Computed values

Formula	Space group	System	Method	Result
TaVO5	P21/m	(010) surface, 9.3 Å film	r²SCAN	E_vac − E_VBM 6.66 eV
Pb3Si2C	I-4m2	neutral Pb vacancy (next to 4 Si), 30-atom cell	r²SCAN	mean radial shift ⟨Δr⟩ of the defect's first neighbours (negative if inward) -1.128 Å; largest host-atom relaxation distance 1.205 Å
PdSn	Pnma	-	GGA-PBEsol	mean density of states in a window of roughly ±0.4 eV centred on EF 0.262 states/eV per atom
orthorhombic Ta₂W₃Mo (010) surface	Cmm2, orthorhombic	9.1 Å thick layer	PET-OMat-S (machine-learned potential)	surface energy per unit area 2.83 J/m2